Computed values

GaZr₂MoN₅ in P2₁/c / DFT-r2SCAN / formation energy: -1.15 eV/atom
In₁₂P₁₀S₃ in Cmc2₁ / r2SCAN+rVV10 / formation energy: -0.41 eV/atom
LiSiPS in Pca2₁ / DFT-r2SCAN / formation energy: -0.83 eV/atom
In₃WO₆ in P4mm / DFT-r2SCAN / formation energy: -1.78 eV/atom
MnSb₂Se₅ in P1 / r2SCAN+rVV10 / formation energy: -0.41 eV/atom
Ba₄TiIr₂O₁₂ in R-3m / DFT-r2SCAN / formation energy: -2.30 eV/atom
ZnAl₂SnO₅ in P2₁ / r2SCAN+rVV10 / formation energy: -2.42 eV/atom
Y₇Ge in C2/m / DFT-r2SCAN / formation energy: -0.26 eV/atom
AgPtAuO₂ in C2/m / DFT-r2SCAN / formation energy: -0.37 eV/atom
LaCuO3 in Pm-3m / DFT-r2SCAN / formation energy: -2.25 eV/atom
CoZr₃S₆ in Cm / DFT-r2SCAN / formation energy: -1.59 eV/atom
Cu₃In₂Ga₃P₂S₆ in P-4m2 / r2SCAN+rVV10 / formation energy: -0.61 eV/atom
VAs2O6 in P21 / r2SCAN+U / formation energy: -1.73 eV/atom
SrHgHf₂O₆ in Cmcm / DFT-r2SCAN / formation energy: -3.02 eV/atom
ZnFeAuSe₃ in P1 / r2SCAN+rVV10 / formation energy: -0.40 eV/atom
YCu₃Ge₂ in P4/nmm / DFT-r2SCAN / formation energy: -0.44 eV/atom